Calculated properties

Calculations on Ca2ZrO4 (Pbam, #55) with HSE06 hybrid DFT yield a calculated minimum vertical gap between the valence and conduction bands of 5.47 eV.